Calculated properties

Compound	Case	Method	Remark	Core-level Zn 2p binding-energy shift (relative to its element's mean in the defect-free film) [eV]
low-density amorphous InGaZnO4 (5.24 g/cm³)	Zn atom (neighbours O at 1.92, 1.96, 2.04 and 2.21 Å; nearest metal Zn at 2.87 Å; 3.07 Å from the defect) at an O vacancy (charge +2; the missing O was bonded to 2 In and 2 Zn; nearest metals Zn at 2.3 Å, Zn at 3.1 Å, In at 3.1 Å and In at 3.2 Å)	r2SCAN ΔSCF	not checked against measurements; a learned potential made the glass; without the cell's charged background, about 0.2 eV higher per unit of positive charge	0.03